Simulation summary

With B2GP-PLYP-D3(BJ)//ωB97X-D3(BJ), we obtain for the gas-phase dissociative electron attachment e⁻ + TaCl5(PMe3) → TaCl4(PMe3) + Cl⁻ (remark: not checked against measurements) a thermodynamic threshold energy at 0 K of 0.31 eV.
With harmonic transition-state theory on r2SCAN+rVV10//rev-vdW-DF2, we obtain for the reaction Si3H8* → SiH3SiH2* + SiH3* on Si-terminated tetragonal MoSi2(112) precovered with 16.9 Si per nm² (1.24 nm² cell) (remark: the same calculation in rev-vdW-DF2 missed its lab check on clean surfaces' barriers; the layer has a lower arrangement that the search missed; the surface itself rearranges; counts from the reactant's rearranged layer) a log10 of the reaction probability per gas-surface collision at 300 °C of -5.2.
With ωB97M-V//r2SCAN+rVV10, we obtain for the reaction Al* + 3 F* + iPrOH(g) → Al vacancy + AlF2(OiPr)(g) + HF(g) at a top Al atom (originally bonded to 3 O and 3 F) on surface-fluorinated α-Al2O3(0001), 15.3 F nm⁻² (1.37 nm² cell) (remark: r2SCAN+rVV10 missed its lab check on which materials etch) a net reaction energy per atom removed of 5.11 eV.
With ωB97X-D3(BJ), we obtain for gaseous TaCl4(OiPr) (name: tetrachloro(isopropoxo)tantalum) a min. Ta-Cl distance (centre to ligand) of 2.296 Å, a maximum Ta–Cl distance (central atom to ligand) of 2.344 Å, a Ta–O separation of 1.813 Å, a smallest ∠(Cl–Ta–Cl) of 88 degrees, a maximum bond angle θ(Cl-Ta-Cl) of 176 degrees and a smallest angle subtended at tantalum by its chlorine and oxygen neighbours of 90 degrees.